| Crystal | Symmetry | Case | Functional | Remark | ΔE_sub [eV] |
|---|---|---|---|---|---|
| Mg3MoN4 | #31 | Ga dopant on a Mg site (site 1 of 2), 1 in every 12 substituted | HSE06 | doubtful: it includes the strain energy of another functional's geometry | 2.65 |
| In2GaAl3As6 | #156 | Sn dopant on an In site (site 2 of 2), 1 in every 8 substituted | PBEsol | doubtful | 0.77 |
| In2GaAl3P6 | #6 | Ge dopant on an In site (site 2 of 2), 1 in every 4 substituted | r2SCAN+D3(BJ) | - | 1.39 |
| MoAl4 | #8 | Pt dopant on a Mo site (10-fold site), 1 in every 6 substituted | HSE06 | - | -0.93 |
| Ta4CoP | #124 | C dopant on a P site, 1 in every 4 substituted | HSE06 | doubtful: it includes the strain energy of another functional's geometry | 2.79 |
| Nb6VPd | #139 | Pt dopant on a Pd site, 1 in every 4 substituted | MACE-MPA-0 (machine-learned potential) | - | -0.95 |
| Cu3AsS4 | #121 | Sn dopant on a Cu site (site 1 of 2), 1 in every 12 substituted | PET-OMat-S (machine-learned potential) | - | 0.75 |
| In7GaAs7Sb | #8 | Zn dopant on an In site (site 1 of 5), 1 in every 14 substituted | HSE06 | doubtful: it includes the strain energy of another functional's geometry | 0.78 |
| BaPb2C2O6F2 | R-3m | In substituting for Pb, 1 in 8 | r2SCAN+rVV10 | doubtful: it includes the strain energy of another functional's geometry | 1.03 |
| diarsenic triselenide (As2Se3) | #12 | Na dopant on an As site (6-fold site), 1 in every 12 substituted | r2SCAN+rVV10 | - | -0.65 |
| 4Hc-TaSe2 | P63mc | I substituting for Se (site 2 of 4), 1 in 24 | r2SCAN+rVV10+SOC | doubtful: it includes the strain energy of another functional's geometry | 0.19 |
| Ca3SiO | #74 | Ir dopant on a Ca site (10-fold site), 1 in every 18 substituted | r2SCAN+rVV10 | - | 4.23 |